| Formula | Space group | Case | Functional | Result |
|---|---|---|---|---|
| intermetallic MnPd₃Zn₁₂ | P4/mmm | - | r²SCAN | intraband plasma frequency 7.02 eV; rms band velocity at the Fermi level 9.08 ×10⁵ m/s; ρ0λ product 10.1 ×10⁻¹⁶ Ω m²; plasma frequency along the direction where it is lowest 6.44 eV; ħω_p (max) 7.29 eV; ρ × λ (best axis) 9.18 ×10⁻¹⁶ Ω m² |
| Bi₄MgO₈ (bismuth magnesium oxide) | P1 | - | r²SCAN | calculated lowest direct bandgap 1.54 eV; bandgap calculated with spin–orbit coupling (SOC) 1.45 eV |
| intermetallic Ti₇Bi | I4/mmm | - | r²SCAN | fractional change in magnetic moment per fractional change in volume 3.70; bulk modulus of elasticity 107 GPa |
| intermetallic Co₃Al | Cmcm | - | r²SCAN | dNN(Co–Al) 2.44 angstrom; Co–Co nearest-neighbor distance 2.44 angstrom |
| Ag₃NiF₆ (silver nickel fluoride) | P2₁/c | - | r²SCAN+U | electron effective mass along [010] 1.0 m0; conduction-band effective mass along a 4.4 m0 |
| K3Ba2OsO6 | C2/m | - | HSE | calculated band-gap energy 2.75 eV |
| intermetallic Mg₅Zr | C2/m | - | r²SCAN | Zr 4d projected DOS at the Fermi level (states/eV per Zr atom) 1.45 |
| intermetallic LaTiSn₃ | P6₃/mmc | - | r²SCAN | real relative permittivity (n² − k²) at 633 nm 8.9; imaginary part of the relative permittivity at 633 nm 32 |
| La₂Ir₃CuGe₄ (lanthanum iridium copper germanide) | P4̄m2 | 193Ir Mössbauer spectrum | r²SCAN | average isomer shift relative to Ir metal 0.49 mm/s |
| Rh₄SnSb₃ (rhodium tin antimonide) | Pm | - | r²SCAN | 5s-projected electron count per Sb site in the occupied bands 1.6; occupied Sb 5s band centre relative to EF -10.34 eV; 5p-projected electron count per Sb site in the occupied bands 3.1; occupied Sb 5p band centre relative to EF -4.31 eV |
| Ag₂Cu₂Cl₅ (silver copper chloride) | P2₁/m | - | r²SCAN+rVV10 | formation energy per atom -0.68 eV atom⁻¹ |
| Ca₂InTaO₆ (calcium indium tantalum oxide) | C2/m | - | HSE | calculated lowest direct bandgap 5.42 eV; bandgap calculated with spin–orbit coupling (SOC) 5.37 eV; calculated lowest direct bandgap including spin-orbit interaction 5.41 eV |
| SrAgSi (strontium silver silicide) | I4̄m2 | - | r²SCAN | product of resistivity and electron mean free path along the least favourable axis 25.3 ×10⁻¹⁶ Ω m² |
| Na₂ScF₅ (sodium scandium fluoride) | Cmcm | - | r²SCAN | formation energy per atom -3.62 eV atom⁻¹ |
| Ti₃AlB₄ (titanium aluminum boride) | Pmmm | - | r²SCAN | ε″ (interband, 0.5 eV) 52; ε″ (interband, 0.75 eV) 44; ε″ (interband, 1 eV) 33; ε″ (interband, 1.25 eV) 23; ε″ (interband, 1.5 eV) 22; ε″ (interband, 2 eV) 20 |
| Pd2PtAg2Au2 | C2/m | - | r²SCAN | modulus of rigidity (G) 44.9 GPa; E-modulus 123 GPa; Poisson's ratio ν 0.37; ρ 14.8 g/cm^3; bulk modulus of elasticity 159 GPa; A^U 1.0 |